First-principles data

* VTaSe5 in I4mm: TPSS electronic density of states near the Fermi level (within about 0.2 eV) 0.650 states/eV per atom
* BiLiS2 in R-3m: DFT (r2SCAN) melting temperature 1126 K
* B13C2 in R-3m: r2SCAN+rVV10 theoretical band gap Eg 0.00 eV
* ordered In0.5Al0.5Sb in P-4m2: revPBE bulk modulus K 41 GPa
* CaH2 (calcium dihydride) in Pnma, on the lattice of SrH2: DFT-PBEsol lowest q = 0 optical phonon frequency ν_opt (minus sign if imaginary) 80.38 cm^-1, mean electronic dielectric constant ε∞ 4.463
* Pt2LaGeSi in Pmm2, +4.5% biaxial strain in the (100) plane: DFT-PBEsol length of lattice vector a 4.133 angstrom, b 4.518 angstrom, cell parameter along the c axis 10.36 angstrom, theoretical density 10.81 g/cm³, avg. NN distance rNN 2.638 angstrom, shortest Si–neighbor distance in the first coordination shell 2.452 angstrom
* Ti3Sr2BaO9 in P-3m1, +0.75% biaxial strain in the (0001) plane: DFT-PBEsol (remark: doubtful: the result may have an error that comes from the set-up or the analysis) harmonic average of the effective mass of holes over crystal directions 1.208 m0
* Cu3Mn in Pmmm, on the lattice of Cu3Zn: DFT-PBEsol electronic density of states near the Fermi level (within about 0.2 eV) 0.565 states/eV per atom, Fermi-surface average of vF 4.570 10⁵ m/s, spin polarization around the Fermi energy -47.24 %, max. atomic spin moment ms 3.225 Bohr magnetons
* Ti2CaSrO6 in Fm-3m: rigid-ion Morse (force field) average volume per atom 11.7 A^3/atom
* GeSb2Te4, sheet: PET-OMat-S (machine-learned potential) mean in-plane stiffness (2D Young's modulus) 55.09 N/m
* Ga4PAsSb2 in Pm, -2.4% uniaxial strain along [100]: SevenNet-l3i5 (machine-learned potential) E_strained − E_unstrained 2.352 meV per atom, axial stress under uniaxial loading (tensile positive) -1.205 GPa
* SnAl in P-6m2: DFT (LDA) average volume per atom 23.8 A^3/atom
* Ti6GaPb in P-6m2: DFT-PBE Voigt–Reuss–Hill shear modulus 20.74 GPa, Young's modulus E in the Hill approximation 58.63 GPa, C11 136.9 GPa, C12 125.4 GPa, C13 69.45 GPa, C33 212.0 GPa
* Mn2LaKO6 in P4/mmm, spins ferromagnetic: DFT (r2SCAN) max. atomic spin moment ms 2.750 Bohr magnetons
* SiC (carborundum) in P-6m2: RPBE (remark: doubtful: it includes the strain energy of another functional's geometry) energy relative to wurtzite 1389 meV per atom
* NaI in Pm-3m: DFT (LDA) mean electronic dielectric constant ε∞ 3.984, directionally averaged long-wavelength refractive index 1.996, extraordinary minus ordinary refractive index 0.000; vs observed: NaI (NaCl structure, Fm-3m): electronic permittivity = 2.91 (square of refractive index); NaI (NaCl type, Fm-3m): refractive index = 1.775 (at 589 nm, 291 K)